First-principles data

Formula; Space group; System; Functional; Remark; Result
Sc4PdNi3(10-10) surface; R-3m, #166; 3.9 Å slab; DFT (r2SCAN); -; surface energy per unit area 1.6 J/m²
T′-La2CuO4; I4/mmm, #139; Cl_O defect (4-fold site), 1 of 20 replaced; hybrid DFT (HSE06); -; DOS near EF (about ±0.4 eV) 0.078 states/eV per atom
Ta2VFe; P4/mmm, #123; Pt_Fe defect, 1 of 8 replaced; r2SCAN+rVV10; doubtful; "DOS near EF (about ±0.4 eV) 0.789 states/eV per atom; spin polarization P close to the Fermi level 13.77 %; net spin magnetization integrated over the cell 2.937 Bohr magnetons; largest atomic spin magnetic moment 1.563 Bohr magnetons"
Ti3TaRu4; P4/mmm, #123; neutral Vac_Ta defect, vs. pure elements, 32 atoms/cell; r2SCAN+D3(BJ)+SOC; doubtful: it includes the strain energy of another functional's geometry; E_form 2.4 eV